Simulation summary

| Crystal | Case | Method | Remark | Result |
|---|---|---|---|---|
| non-crystalline In-Ga oxide of metal composition In:Ga = 1:1 | In atom (bonded to 7 O; 3.31 Å from the defect) at interstitial H (charge -1; as H on metal; nearest metals Ga at 1.7 Å, In at 2.0 Å, Ga at 2.7 Å, In at 3.3 Å and In at 3.3 Å) | r2SCAN | not checked against measurements; a learned potential made the glass; usually not the lowest form at this charge; without the cell's charged background, about 0.2 eV higher per unit of positive charge; with the core hole its sign may differ | initial-state In 1s binding energy relative to the average for indium in the defect-free film 0.01 eV; initial-state indium 1s core-electron binding energy minus that of the same atom without the defect -0.21 eV |
| amorphous In-Ga-Zn oxide (In:Ga:Zn = 5:1:3) | In atom (bonded to 5 O; to 6 O without the defect; 2.32 Å from the defect) at an O vacancy holding one H (charge +1; as H on metal; the missing O was bonded to 3 In and 1 Zn; nearest metals Zn at 1.8 Å, In at 2.2 Å, In at 2.3 Å, In at 2.5 Å and In at 3.6 Å) | r2SCAN | not checked against measurements; a learned potential made the glass; without the cell's charged background, about 0.2 eV higher per unit of positive charge; with the core hole its sign may differ | initial-state In 1s binding energy relative to the average for indium in the defect-free film 0.29 eV; initial-state indium 1s core-electron binding energy minus that of the same atom without the defect 0.30 eV |
| non-crystalline In-Zn oxide of metal composition In:Zn = 1:1 | In atom (bonded to 5 O; to 6 O without the defect; 3.31 Å from the defect) at interstitial H (charge +1; as a hydroxyl; nearest metals In at 2.6 Å, Zn at 2.6 Å, In at 2.7 Å, In at 2.9 Å and In at 3.0 Å) | r2SCAN | not checked against measurements; a learned potential made the glass; includes a lasting rearrangement of the glass; without the cell's charged background, about 0.2 eV higher per unit of positive charge; with the core hole its sign may differ | initial-state In 1s binding energy relative to the average for indium in the defect-free film 0.23 eV; initial-state indium 1s core-electron binding energy minus that of the same atom without the defect 0.20 eV |
| a-InGaZnO$_4$ model prepared by cooling at 3 K/ps | In atom (bonded to 5 O; 3.94 Å from the defect) at an O vacancy holding one H (charge -1; as H on metal; the missing O was bonded to 2 In, 1 Ga and 1 Zn; nearest metals In at 1.3 Å, In at 2.1 Å, Ga at 2.3 Å, Zn at 2.7 Å and Ga at 3.4 Å) | r2SCAN | not checked against measurements; a learned potential made the glass; metals trap two of the electrons, and in HSE06 such forms are almost never as stable as charge +1; without the cell's charged background, about 0.2 eV higher per unit of positive charge; with the core hole its sign may differ | initial-state In 1s binding energy relative to the average for indium in the defect-free film 0.34 eV; initial-state indium 1s core-electron binding energy minus that of the same atom without the defect 0.27 eV |
| amorphous oxide with a metal composition of In:Ga:Zn = 4:2:3 | In atom (bonded to 6 O; 3.83 Å from the defect) at interstitial H (charge -1; as a hydroxyl; nearest metals Zn at 2.7 Å, Ga at 2.7 Å, Zn at 2.7 Å, In at 2.8 Å and In at 3.0 Å) | r2SCAN | not checked against measurements; a learned potential made the glass; metals trap two of the electrons, and in HSE06 such forms are almost never as stable as charge +1; includes a lasting rearrangement of the glass; without the cell's charged background, about 0.2 eV higher per unit of positive charge; with the core hole its sign may differ | initial-state In 1s binding energy relative to the average for indium in the defect-free film -0.29 eV; initial-state indium 1s core-electron binding energy minus that of the same atom without the defect -0.06 eV |
| non-crystalline In-Ga oxide of metal composition In:Ga = 1:5 | In atom (bonded to 6 O; 3.91 Å from the defect) at an O vacancy (charge 0; the missing O was bonded to 3 Ga; nearest metals Ga at 1.5 Å, Ga at 1.6 Å, Ga at 2.2 Å, Ga at 3.5 Å and Ga at 3.9 Å) | r2SCAN | not checked against measurements; a learned potential made the glass; with the core hole its sign may differ | initial-state In 1s binding energy relative to the average for indium in the defect-free film -0.32 eV; initial-state indium 1s core-electron binding energy minus that of the same atom without the defect -0.01 eV |
| amorphous oxide with a metal composition of In:Ga:Zn = 1:1:4 | In atom (bonded to 5 O; 3.45 Å from the defect) at interstitial H (charge +1; as a hydroxyl; nearest metals Zn at 2.4 Å, Zn at 2.4 Å, Zn at 2.5 Å, Zn at 2.7 Å and Zn at 2.8 Å) | r2SCAN | not checked against measurements; a learned potential made the glass; without the cell's charged background, about 0.2 eV higher per unit of positive charge; with the core hole its sign may differ | initial-state In 1s binding energy relative to the average for indium in the defect-free film -0.47 eV; initial-state indium 1s core-electron binding energy minus that of the same atom without the defect -0.11 eV |
| amorphous oxide with a metal composition of In:Ga:Zn = 4:1:1 | In atom (bonded to 5 O; 2.63 Å from the defect) at interstitial H (charge +1; as a hydroxyl; nearest metals Zn at 2.5 Å, In at 2.6 Å, Ga at 2.6 Å, In at 2.7 Å and In at 3.0 Å) | r2SCAN | not checked against measurements; a learned potential made the glass; without the cell's charged background, about 0.2 eV higher per unit of positive charge; with the core hole its sign may differ | initial-state In 1s binding energy relative to the average for indium in the defect-free film -0.05 eV; initial-state indium 1s core-electron binding energy minus that of the same atom without the defect -0.01 eV |
| amorphous oxide with a metal composition of In:Ga:Zn = 1:3:2 | In atom (bonded to 5 O; 3.19 Å from the defect) at interstitial H (charge -1; as a hydroxyl; nearest metals Ga at 2.4 Å, Zn at 2.7 Å, Ga at 2.9 Å, In at 3.1 Å and In at 3.2 Å) | r2SCAN | not checked against measurements; a learned potential made the glass; metals trap two of the electrons, and in HSE06 such forms are almost never as stable as charge +1; includes a lasting rearrangement of the glass; without the cell's charged background, about 0.2 eV higher per unit of positive charge; with the core hole its sign may differ | initial-state In 1s binding energy relative to the average for indium in the defect-free film 0.53 eV; initial-state indium 1s core-electron binding energy minus that of the same atom without the defect 0.10 eV |
| amorphous oxide with a metal composition of In:Ga:Zn = 2:2:1 | In atom (bonded to 5 O; 3.11 Å from the defect) at interstitial H (charge +1; as a hydroxyl; nearest metals Ga at 2.3 Å, Zn at 2.5 Å, Zn at 2.9 Å, In at 3.0 Å and In at 3.1 Å) | r2SCAN | not checked against measurements; a learned potential made the glass; without the cell's charged background, about 0.2 eV higher per unit of positive charge; with the core hole its sign may differ | initial-state In 1s binding energy relative to the average for indium in the defect-free film -0.13 eV; initial-state indium 1s core-electron binding energy minus that of the same atom without the defect 0.26 eV |
| amorphous oxide with a metal composition of In:Ga:Zn = 10:1:1 | In atom (bonded to 6 O; 3.97 Å from the defect) at interstitial H (charge -1; as a hydroxyl; nearest metals In at 2.4 Å, In at 2.5 Å, In at 2.6 Å, In at 2.9 Å and In at 3.1 Å) | r2SCAN | not checked against measurements; a learned potential made the glass; it may ionize in a larger cell; metals trap two of the electrons, and in HSE06 such forms are almost never as stable as charge +1; without the cell's charged background, about 0.2 eV higher per unit of positive charge; with the core hole its sign may differ | initial-state In 1s binding energy relative to the average for indium in the defect-free film -0.23 eV; initial-state indium 1s core-electron binding energy minus that of the same atom without the defect -0.06 eV |
| amorphous oxide with a metal composition of In:Ga:Zn = 3:2:1 | In atom (bonded to 5 O; 2.75 Å from the defect) at interstitial H (charge -1; as a hydroxyl; nearest metals Ga at 2.4 Å, Zn at 2.6 Å, In at 2.7 Å, Ga at 2.8 Å and In at 2.9 Å) | r2SCAN | not checked against measurements; a learned potential made the glass; it may ionize in a larger cell; metals trap two of the electrons, and in HSE06 such forms are almost never as stable as charge +1; without the cell's charged background, about 0.2 eV higher per unit of positive charge; with the core hole its sign may differ | initial-state In 1s binding energy relative to the average for indium in the defect-free film 0.43 eV; initial-state indium 1s core-electron binding energy minus that of the same atom without the defect 0.24 eV |
| amorphous oxide with a metal composition of In:Ga:Zn = 5:1:6 | In atom (bonded to 6 O; 2.88 Å from the defect) at interstitial H (charge +1; as a hydroxyl; nearest metals Zn at 2.4 Å, Zn at 2.6 Å, In at 2.7 Å, In at 2.9 Å and Zn at 3.0 Å) | r2SCAN | not checked against measurements; a learned potential made the glass; without the cell's charged background, about 0.2 eV higher per unit of positive charge; with the core hole its sign may differ | initial-state In 1s binding energy relative to the average for indium in the defect-free film -0.30 eV; initial-state indium 1s core-electron binding energy minus that of the same atom without the defect 0.32 eV |
| amorphous oxide with a metal composition of In:Ga:Zn = 3:1:2 | In atom (bonded to 6 O; 3.86 Å from the defect) at an O vacancy holding one H (charge +1; as H on metal; the missing O was bonded to 3 In and 1 Zn; nearest metals Zn at 1.8 Å, In at 2.1 Å, In at 2.5 Å, In at 2.6 Å and Zn at 3.6 Å) | r2SCAN | not checked against measurements; a learned potential made the glass; without the cell's charged background, about 0.2 eV higher per unit of positive charge; with the core hole its sign may differ | initial-state In 1s binding energy relative to the average for indium in the defect-free film -0.29 eV; initial-state indium 1s core-electron binding energy minus that of the same atom without the defect 0.17 eV |
| amorphous oxide with a metal composition of In:Ga:Zn = 3:1:1 | In atom (neighbours O at 2.07, 2.08, 2.12, 2.13 and 2.27 Å; nearest metal In at 3.21 Å), defect-free, quenched sample 2 | r2SCAN | not checked against measurements; a learned potential made the glass | initial-state In 1s binding energy relative to the average for indium in the defect-free film -0.16 eV |
| amorphous In-Ga-Zn oxide (In:Ga:Zn = 2:1:1) | In atom (bonded to 6 O; 3.94 Å from the defect) at an O vacancy holding two H (charge 0; as two H on metals; the missing O was bonded to 4 In; nearest metals In at 1.9 Å, In at 2.4 Å, In at 2.6 Å, In at 3.5 Å and In at 3.6 Å) | r2SCAN | not checked against measurements; a learned potential made the glass; includes a lasting rearrangement of the glass; with the core hole its sign may differ | initial-state In 1s binding energy relative to the average for indium in the defect-free film -0.13 eV; initial-state indium 1s core-electron binding energy minus that of the same atom without the defect 0.12 eV |
| amorphous In-Ga oxide (In:Ga = 3:1) | In atom (with a share of the trapped electrons; neighbours O at 2.05, 2.19, 2.28 and 2.57 Å; nearest metal Ga at 2.56 Å; 3.24 Å from the defect) at interstitial H (charge -1; as a hydroxyl; nearest metals In at 2.7 Å, In at 2.7 Å, In at 2.7 Å, Ga at 2.8 Å and In at 3.2 Å) | r2SCAN | not checked against measurements; a learned potential made the glass; metals trap two of the electrons, and in HSE06 such forms are almost never as stable as charge +1; includes a lasting rearrangement of the glass; without the cell's charged background, about 0.2 eV higher per unit of positive charge; with the core hole its sign may differ | initial-state In 1s binding energy relative to the average for indium in the defect-free film 0.14 eV; initial-state indium 1s core-electron binding energy minus that of the same atom without the defect 0.05 eV |
| glassy In$_2$O$_3$ | In atom (bonded to 5 O; 3.24 Å from the defect) at interstitial H (charge +1; as a hydroxyl; nearest metals In at 2.6 Å, In at 2.7 Å, In at 2.8 Å, In at 2.9 Å and In at 3.1 Å) | r2SCAN | not checked against measurements; a learned potential made the glass; without the cell's charged background, about 0.2 eV higher per unit of positive charge; with the core hole its sign may differ | initial-state In 1s binding energy relative to the average for indium in the defect-free film 0.00 eV; initial-state indium 1s core-electron binding energy minus that of the same atom without the defect 0.19 eV |
| amorphous oxide with a metal composition of In:Ga:Zn = 1:2:1 | In atom (with a share of the trapped electrons; neighbours O at 2.14, 2.20, 2.25, 2.26 and 2.27 Å; nearest metal Ga at 2.81 Å; 2.0 Å from the defect) at an O vacancy holding one H (charge -1; as H on metal; the missing O was bonded to 1 In, 2 Ga and 1 Zn; nearest metals Ga at 1.8 Å, In at 2.0 Å, In at 2.2 Å, Zn at 2.5 Å and In at 3.2 Å) | r2SCAN | not checked against measurements; a learned potential made the glass; the structure isn't a minimum in HSE06; metals trap two of the electrons, and in HSE06 such forms are almost never as stable as charge +1; without the cell's charged background, about 0.2 eV higher per unit of positive charge; with the core hole its sign may differ | initial-state In 1s binding energy relative to the average for indium in the defect-free film -0.04 eV; initial-state indium 1s core-electron binding energy minus that of the same atom without the defect 0.22 eV |
| non-crystalline In-Zn oxide of metal composition In:Zn = 2:1 | In atom (bonded to 5 O; 3.09 Å from the defect) at interstitial H (charge -1; as a hydroxyl; nearest metals In at 2.5 Å, In at 2.8 Å, In at 2.8 Å, In at 3.1 Å and In at 3.4 Å) | r2SCAN | not checked against measurements; a learned potential made the glass; metals trap two of the electrons, and in HSE06 such forms are almost never as stable as charge +1; includes a lasting rearrangement of the glass; without the cell's charged background, about 0.2 eV higher per unit of positive charge; with the core hole its sign may differ | initial-state In 1s binding energy relative to the average for indium in the defect-free film -0.14 eV; initial-state indium 1s core-electron binding energy minus that of the same atom without the defect -0.02 eV |
| amorphous oxide with a metal composition of In:Ga:Zn = 1:1:2 | In atom (bonded to 6 O; 3.87 Å from the defect) at interstitial H (charge -1; as H on metal; nearest metals Zn at 1.7 Å, In at 1.9 Å, Zn at 3.2 Å, Ga at 3.3 Å and Ga at 3.3 Å) | r2SCAN | not checked against measurements; a learned potential made the glass; usually not the lowest form at this charge; without the cell's charged background, about 0.2 eV higher per unit of positive charge; with the core hole its sign may differ | initial-state In 1s binding energy relative to the average for indium in the defect-free film -0.06 eV; initial-state indium 1s core-electron binding energy minus that of the same atom without the defect 0.03 eV |